As3 B6 In1 Sb4 (R3m)
functional: MACE-MPA-0 (machine-learned potential)
shear modulus (Hill average): 20.52 GPa
Young's modulus (Hill average): 55.77 GPa
elastic constant C11: 147.4 GPa
elastic constant C12: 62.19 GPa
elastic constant C13: 31.82 GPa
elastic constant C33: 82.83 GPa

zinc-blende SrO
functional: PBEsol
shear modulus (Hill average): 14.35 GPa
Young's modulus (Hill average): 40.15 GPa
energy relative to the rocksalt structure: 184.2 meV/atom
transverse speed of sound in a polycrystal: 1.890 km/s
elastic Debye temperature: 229.3 K
expt.: SrO (Fm-3m): shear modulus 58.1 GPa (298 K), Young's modulus 142.3 GPa (300 K, Hill average of single-crystal elastic constants); SrO (rock salt, Fm-3m): transverse speed of sound 3.43 km/s (polycrystal), Debye temperature 438.5 K (296 K, from elastic constants, Hill average of single-crystal elastic constants, ultrasonic pulse)

Np1 Zn3 (Pm-3m)
functional: SevenNet-l3i5 (machine-learned potential)
remark: not the ground state
shear modulus (Hill average): 25.33 GPa
Young's modulus (Hill average): 63.42 GPa
highest zone-centre vibration of the computed cell: 119.2 cm⁻¹
Poisson's ratio (Hill average): 0.252

La4 Pd3 Rh1 (P-1), P1 order with 50% unlike pairs
functional: PET-MAD-S 1.6 (machine-learned potential)
shear modulus (Hill average): 13.94 GPa
Young's modulus (Hill average): 38.75 GPa
highest zone-centre vibration of the computed cell: 133.4 cm⁻¹
energy relative to the Cm order: -5.262 meV/atom
Poisson's ratio (Hill average): 0.390
longitudinal speed of sound in a polycrystal: 3.061 km/s

ordered Sn0.5Si6.5Pb (P-42m)
functional: GFN1-xTB (tight binding)
shear modulus (Hill average): 30.24 GPa
Young's modulus (Hill average): 79.64 GPa
elastic constant C11: 102.0 GPa
elastic constant C12: 56.55 GPa
elastic constant C13: 57.36 GPa
elastic constant C33: 105.3 GPa

Rh4AgCu (Amm2), on the lattice of Co4AgCu
functional: PET-OMat-S (machine-learned potential)
shear modulus (Hill average): 120.2 GPa
Young's modulus (Hill average): 329.6 GPa
Poisson's ratio (Hill average): 0.371
longitudinal speed of sound in a polycrystal: 6.659 km/s
transverse speed of sound in a polycrystal: 3.016 km/s
elastic Debye temperature: 439.7 K

Hf5 Se3 Zr1 (R3), on the lattice of Hf5ZrS3
functional: MACE-MPA-0 (machine-learned potential)
shear modulus (Hill average): 76.09 GPa
Young's modulus (Hill average): 205.2 GPa
elastic constant C11: 341.7 GPa
elastic constant C12: 176.5 GPa
elastic constant C13: 174.1 GPa
elastic constant C33: 303.6 GPa

Ca1 Co1 Mg2 (Cmcm)
functional: SevenNet-l3i5 (machine-learned potential)
shear modulus (Hill average): 18.11 GPa
Young's modulus (Hill average): 46.23 GPa
Poisson's ratio (Hill average): 0.276
longitudinal speed of sound in a polycrystal: 4.578 km/s
transverse speed of sound in a polycrystal: 2.545 km/s
elastic Debye temperature: 301.5 K